Computed values

Task: estimate the DFT-r2SCAN result for Ag$_3$Ca$_2$MgSn$_4$ in #115.
Answer: formation energy from the elements -0.3 eV/atom

Q: What does DFT-r2SCAN give for Al$_{12}$Mg$_{16}$Mn in #8?
A: The formation energy from the elements is 0.0 eV/atom.